DFT results

We ran PBE0-D3(BJ) on the gas-phase reaction BMe2(NHtBu) → BMe2(NH2) + Me2C=CH2 (remark: not checked against measurements) and found that its ΔH(298 K) of reaction is 61.3 kJ/mol and its ΔS_rxn at 298 K and 1 bar is 174 J/(mol K).